When Rh in Fm-3m (in tension along [100], other stresses relaxed) is calculated with r²SCAN (remark: run without spin, though a magnetic state lies lower at the highest stress), the distance between the Rh-Rh neighbours that the load stretches most (at 0% tensile strain) is 2.687 Å, the distance between the Rh-Rh neighbours that the load stretches most (at 1% tensile strain) is 2.697 Å, the distance between the Rh-Rh neighbours that the load stretches most (at 2.5% tensile strain) is 2.711 Å, the distance between the Rh-Rh neighbours that the load stretches most (at 5% tensile strain) is 2.738 Å, the distance between the Rh-Rh neighbours that the load stretches most (at 7.5% tensile strain) is 2.765 Å and the distance between the Rh-Rh neighbours that the load stretches most (at 10% tensile strain) is 2.793 Å.

We ran GGA-PBEsol on the band of the Ga-O stretch of OH bonded to Ga (mixed with the motion of the slab's own bonds; 6 modes per cell) on GaAs(110) with all Ga on-top sites singly occupied by OH and all As on-top sites by H (supercell cross-section 1.4 nm²) and found that its harmonic wavenumber (intensity-weighted mean) is 615 cm-1.

We ran r²SCAN on the Si_Hf defect in HfZrO₄ in Pc (ordered alloy, ground-state structure in each charge state) (remark: not checked against measurements) and found that its relaxation volume (charge -1, Fermi level at the valence band top) is 3.2 Å³ and its relaxation volume (charge -1, Fermi level at the conduction band bottom) is 1.1 Å³.

When the Bᵢ defect in Cu₂O in Pn3̄m is calculated with DD-RSH-CAM (remark: this charge state isn't settled), the distance from the B atom to its nearest neighbour, O (charge +1) is 1.25 Å, the distance from the B atom to its nearest neighbour, O (charge 0) is 1.29 Å and the distance from the B atom to its nearest neighbour, O (charge -1) is 1.35 Å.

We ran HSE06-D3(BJ)//r2SCAN+rVV10 on the etch step (*Si)SiHCl2 → *SiCl + SiHCl(g) (SiHCl leaving) on (111)-oriented silicon in which every top surface atom carries one H atom (supercell cross-section 1.15 nm²) (remark: r2SCAN+rVV10 missed its lab check on desorption) and found that its reaction energy (to the separated products) is 2.65 eV.

When the reaction C4H9S* + H2 → BuSH + H* at a full inhibitor layer of butanethiol (bound by BuSH + OH* → C4H9S* + H2O; 3.0 per nm²) on hydroxylated m-ZrO₂(1̄11) surface (4.5 bridging OH/nm²) (simulation cell cross-section 1.33 nm²) is calculated with rev-vdW-DF2//r2SCAN+rVV10 (remark: r2SCAN+rVV10 missed its lab check on layers' densities and losses; the reference surface relaxed to a lower form; the surface rearranged as it relaxed), the reaction energy (from the separated reactants to the adsorbed products) is 0.76 eV, the reaction energy (from the separated reactants to the separated products) is 1.86 eV and the desorption energy of the gaseous product is 1.10 eV.

When the reaction aniline → NHPh* + H* (by N-H scission, opening one of the surface's Si-N bonds) on amorphous Si₃N₄ with F and NH surface densities of 4.3 and 4.3 nm⁻², respectively (in-plane cell area 1.16 nm², pressure of the gas 10 Pa) is calculated with transition-state theory on r2SCAN+rVV10 (remark: this method missed its lab check on sticking probabilities; its edge-sharing tetrahedra may be unusually reactive; one patch of a glass that a learned potential made; the product can fall back, so it assumes a further step that takes 1 s; the slab has a lower form), the log10 of the net rate per site in s⁻¹, ignoring competing reactions (150 °C) is -5.0, the log10 of the net rate per site in s⁻¹, ignoring competing reactions (250 °C) is -4.3, the log10 of the net rate per site in s⁻¹, ignoring competing reactions (350 °C) is -4.5 and the log10 of the net rate per site in s⁻¹, ignoring competing reactions (450 °C) is -5.8.

We ran RPBE//r2SCAN+rVV10 on the reaction Cu(PMe3)2* + 2 Cl* → Cu vacancy + CuCl2(PMe3)2(g) at a top Cu atom (originally bonded to 4 Cl) on (001) facet of CuCl₂ (1.67 nm^2 surface supercell) (remark: not checked against measurements; a lower magnetic state may exist; a state may be metastable; a structure isn't fully relaxed; another spin state is close in energy; includes a change of distant moments; its electronic state is in doubt) and found that its desorption energy of the etch product is 0.04 eV.